Computed values

ωB97X-D3(BJ) predicts that the reactant complex of the gas-phase ligand exchange Ni(acac)2 + SiH(CH3)3 → NiH(acac) + Si(CH3)3(OC(CH3)(CHC(CH3)(O))) (triplet; acac: acetylacetonate) has a r(Ni–Si) for the extra bond linking the two reactants of 3.08 angstrom, a Mayer bond order for the additional inter-reactant Ni-Si bond of 0.14, a Hirshfeld charge of the first reactant fragment of -0.07 e and a total spin population on the atoms of the first reactant of 1.96.